Calculated properties

Mo2Co5NiAl4 (I4/mmm) by r2SCAN meta-GGA → volume 11.8 Å³/atom
CaMg3La2Pt4 (C222) by N12 → energy of formation -0.73 eV/atom
AuAgIn2 (P3m1), at 4 GPa by MACE-MPA-0 (machine-learned potential) → volume 20.7 Å³/atom
Co6PdGe4 (P3m1) by HSE06 hybrid DFT (remark: doubtful) → energy of formation -0.15 eV/atom
Al2B2N3As (P3m1) by r²SCAN+rVV10 → density 3.057 g/cm³, mean distance to the nearest neighbour 1.881 Å, lattice constant a 2.729 Å, lattice constant c 16.22 Å, mean distance from the Al site to its first shell of neighbours 2.512 Å
SrBi2PbO6 (R3) by r2SCAN meta-GGA → onset of strong absorption (10 per μm) 2.373 eV, reflectance at 589 nm 21.83 %, refractive index at 589 nm 2.754, extinction coefficient at 589 nm 0.007, refractive index at 193 nm 1.747, extinction coefficient at 193 nm 1.611
Ti4O5 (I4/m), +2% (100) biaxial strain by r2SCAN meta-GGA → lattice constant c 4.226 Å, density 4.882 g/cm³, mean distance to the nearest neighbour 2.044 Å, shortest distance from O to its first shell of neighbours 2.006 Å, longest distance from O to its first shell of neighbours 2.141 Å, strain normal to the (100) plane -1.528 %; vs experiment: unstrained Ti4O5 (tetragonal, I4/m): a = 6.632, c = 4.156 Å (phase stable below 720 C, X-ray diffraction)
LiHg2InSe2S2 (P-4), +1% (001) biaxial strain by mBEEF → computed smallest direct gap 1.128 eV
Ag4ScGaB2S8 (C2) by HSE06 hybrid DFT → volume 19.5 Å³/atom
CsFe2P2 (I4/mmm) by optB88-vdW → density of states within about 0.2 eV of the Fermi level 0.756 states/eV per atom
Nb3CrC3 (R3m), +0.75% (0001) biaxial strain by DFT (PBEsol) → computed band gap 0.00 eV
Hf4CrN5 (R-3m) by rev-vdW-DF2 → net moment 0.20 μB/atom